First-principles data

Formula; Case; Functional; ¹¹⁵In nuclear quadrupole coupling constant [MHz]; Asymmetry parameter η; Voronoi spin population of the atom [electrons]; PAW-sphere s spin population of the atom [electrons]
bixbyite In2O3; Ir_In center, charge +1, spin 1/2, on the In site with 6 O at a mean 2.18 Å, about Ci symmetry, nucleus: In with 6 O at 2.13 to 2.26 Å, 3.35 Å from the atom with the most spin, mean of 2 alike; DFT-HSE06; 155; 0.58; -0.001; -0.001